Compound & Space group & Case & Functional & Remark & Result \\
\hline
cubic MgCu$_2$ & No. 227 & orientation-averaged, single crystal, diffuse surface scattering (p = 0) & PBEsol + a Boltzmann size-effect model & not checked against measurements; its bulk resistivity comes from a calculation that missed its lab check & thin-film resistivity at 295 K and 5 nm thickness 11.9 uOhm cm; thin-film resistivity at 295 K and 10 nm thickness 8.38 uOhm cm; thin-film resistivity at 295 K and 20 nm thickness 6.41 uOhm cm; thin-film resistivity at 295 K and 50 nm thickness 5.16 uOhm cm \\
adsorption system of F$_2$ on hydroxylated TiO$_2$(001) (anatase), 4.7 terminal OH nm^-2 & - & molecular adsorbate, areal density 0.78 nm⁻² & RPBE-D3//r2SCAN+rVV10 & not checked against measurements; the real surface's reconstruction is left out; at best metastable, as a reacted form is lower in r2SCAN+rVV10 & adsorption energy E$_{ads}$ (negative = exothermic) -0.20 eV \\